orthorhombic CaVO3 (Pnma) by PBEsol+DMFT -> largest persistent d-electron local moment in the paramagnet 0.416 μ_B, largest unscreened (instantaneous) d-shell local moment 1.573 μ_B
ScY₃La₃Se₈ (#166), neutral scandium-on-selenium antisite defect (5-fold site), 30-atom cell, chemical potentials of the pure elements by HSE (remark: doubtful: it includes the strain energy of another functional's geometry) -> formation enthalpy 4.6 eV